First-principles data

| Compound | Case | Method | Remark | Specific resistance added to the clean boundary's [fΩ m²] | Specific resistance [fΩ m²] | Mean electron reflection probability [%] | Landauer conductance per area [×10¹⁵ S/m²] |
|---|---|---|---|---|---|---|---|
| F-decorated Σ9 (114)[1-10] symmetric tilt grain boundary in fcc Rh | substituted for Rh, areal solute concentration 0.82 atoms/nm² | LAK + Landauer transport | the same calculation in r2SCAN missed its lab check on pure metals' clean boundaries; may not be converged | 0.012 | 0.411 | 49.6 | 1.207 |